[r2SCAN on r2SCAN+rVV10 geometries] hydroxylated monoclinic ZrO2(-111), with 4.5 bridging OH per nm², C atom (bonded to 3 H and C; one of 4 alike) of intact adsorbed Si(OEt)4, coverage 0.75 per nm² (remark: a bond of the surface opens): atoms-in-molecules (AIM) charge on C in the ground state = 0.04 e, Bader charge on C in the core-hole state, including the charge of the hole = -1.10 e, gain in QTAIM electron population of the adsorbate due to the core hole (exaggerates the charge transfer) = 0.11, initial-state ΔBE(C 1s) range across like atoms (max − min) = 0.46 eV
[r2SCAN on r2SCAN+rVV10 geometries] adsorbate-free Cu(111), C atom (in C3NiO3; bonded to O and Ni; one of 3 alike) of the adsorbed product of the step Ni(CO)4 → Ni(CO)3* + CO*, adsorbate coverage of 1.14 per nm² (remark: the product may have lower forms): atoms-in-molecules (AIM) charge on C in the ground state = 0.94 e, Bader charge on C in the core-hole state, including the charge of the hole = 0.31 e, gain in QTAIM electron population of the adsorbate due to the core hole (exaggerates the charge transfer) = 0.89
[r2SCAN on r2SCAN+rVV10 geometries] adsorbate-free Mo(110), C atom (bonded to H, 2 C and Hf, and to Mo of the surface) of intact adsorbed HfCp(NMe2)3, adsorbate coverage of 0.89 per nm² (remark: partly dissociated, with a bond stretched by over 18%): atoms-in-molecules (AIM) charge on C in the ground state = -0.33 e, Bader charge on C in the core-hole state, including the charge of the hole = -1.21 e, gain in QTAIM electron population of the adsorbate due to the core hole (exaggerates the charge transfer) = 0.90
[r2SCAN on r2SCAN+rVV10 geometries] hydroxylated α-Al2O3(0001), with 5.1 terminal OH and 5.1 bridging OH per nm², C atom (bonded to 3 H and C; 1.8 Å above the adsorbate-free surface's top heavy atom) of intact adsorbed acetylacetone (enol), coverage 0.73 per nm² (remark: a bond of the surface opens): atoms-in-molecules (AIM) charge on C in the ground state = -0.02 e, Bader charge on C in the core-hole state, including the charge of the hole = -1.14 e, gain in QTAIM electron population of the adsorbate due to the core hole (exaggerates the charge transfer) = 0.10